Computed values

When Ga substituting for Sn in ZrSnS2Se2 [P-1] (1 in 4) is calculated with r²SCAN+D3(BJ), the substitution energy E_sub is 0.5 eV.
When a copper dopant on a silver site in tetragonal Mg-La-Ag compound Mg4La5Ag [P4/mmm, #123] (1 in 4) is calculated with GGA-PBEsol, the substitution energy E_sub is 0.4 eV.
We ran GGA-PBEsol on a calcium dopant on a tin site in orthorhombic cadmium orthostannate (1 in 4) and found that its substitution energy E_sub is 1.6 eV.
We ran DFT-LDA on a germanium dopant on an indium site (site 3 of 7) in monoclinic In7NP6 [Cm, #8] (1 in 21) (remark: doubtful: it includes the strain energy of another functional's geometry) and found that its substitution energy E_sub is 0.7 eV.
We ran r²SCAN on a lithium dopant on an aluminum site in 211 MAX phase AlCNb2 (1 in 8) (remark: doubtful) and found that its substitution energy E_sub is 1.7 eV.
We ran r²SCAN+SOC on a gold dopant on a rhodium site (site 1 of 3) in tetragonal strontium rhodium silver antimonide (Sr2Rh4AgSb3) [P-4m2, #115] (1 in 16) (remark: doubtful: it includes the strain energy of another functional's geometry) and found that its substitution energy E_sub is 0.9 eV.
When an arsenic dopant on a tellurium site (next to 2 Ti and 1 Zr) in monoclinic Se3TeTiZr [Pm, #6] (1 in 4) is calculated with HSE06+D3(BJ), the substitution energy E_sub is 1.1 eV.
When a sodium dopant on a strontium site in orthorhombic Li-Sr-Bi compound LiSrBi [Pnma, #62] (1 in 8) is calculated with GGA-PBEsol, the substitution energy E_sub is 1.5 eV.
We ran revTPSS on a lead dopant on an aluminum site (site 3 of 4) in monoclinic Al4AsGa2P5 [Cm, #8] (1 in 12) (remark: doubtful: it includes the strain energy of another functional's geometry) and found that its substitution energy E_sub is 2.6 eV.
When a bismuth dopant on an indium site in CsCl-type InRh (1 in 16) is calculated with r²SCAN+rVV10, the substitution energy E_sub is 2.1 eV.
When a lanthanum dopant on a barium site in cubic barium osmium indium oxide (Ba2OsInO6) [Fm-3m, #225] (1 in 8) is calculated with r²SCAN (remark: not the ground state; doubtful: two programs disagree under PBEsol), the substitution energy E_sub is -0.8 eV.
We ran r²SCAN on a nickel dopant on a silver site (site 2 of 2) in orthorhombic Ag3PSe4 [Pmn2_1, #31] (1 in 12) and found that its substitution energy E_sub is 0.4 eV.